crystal, space group, system, method, remark, largest principal self-force constant with all other atoms frozen [eV/Å²], "on-site IFC (intermediate axis, other atoms fixed) [eV/Å²]", smallest eigenvalue of the on-site force-constant matrix with all other atoms held fixed [eV/Å²]
2H-WSe2, P63/mmc, "Cl on Se's site next to a vacancy of W, 2H polytype, at the measured lattice, charge 0, C1 but nearly Cs symmetry, atom: the defect's Cl, with 2 W as neighbours", r2SCAN, the ground state's spin is unsure, 10.5, 9.67, 4.73
4H-SiC, P63mc, "phosphorus–magnesium complex (P_C–Mg_Si), 4H polytype, charge 0, Cs but nearly C3v symmetry, atom: the defect's Mg, with 4 C and 1 P as neighbours", r2SCAN, -, 18.0, 13.6, 12.1
wurtzite AlN, P63mc, "vacancy–boron complex (V_N–B_Al), charge +3, Cs symmetry, atom: the defect's B, with 3 N as neighbours", r2SCAN, -, 27.8, 26.2, 19.0
zinc-blende ZnS, -, "sulfur on the zinc site (S_Zn), charge +1, Cs but nearly C2v symmetry, atom: the defect's S, with 2 S as neighbours", r2SCAN, -, 10.8, 8.61, 0.55
ferroelectric orthorhombic HfO2, -, "silicon–silicon complex (Si_Hf–Si_Hf), charge -2, C1 symmetry, atom: the defect's Si with the longer distance to its nearest O, with 3 O and 1 Si as neighbours", r2SCAN, -, 39.0, 36.7, 28.7